Calculations on VPt3S3Se5 (Cm, monoclinic) with HSE06+D3(BJ) yield a highest spin moment of any atom of 1.609 μ_B. With SCAN+rVV10, we obtain for a neutral In antisite on the Mg site in Mg3Rh3In (R-3m, rhombohedral) (28-atom cell, from the pure elements) (remark: doubtful: it includes the strain energy of another functional's geometry) an energy of formation of -0.22 eV. With r²SCAN, we obtain for D019 Fe3Ga(10-10) surface (8.8 Å film) a calculated band-gap energy of 0.00 eV. Calculations on VAlO3(1 0 0) surface (P2_1/m, monoclinic) (14.7 Å film) with r²SCAN (remark: not the ground state) yield a surface formation energy of 1.61 J m-2.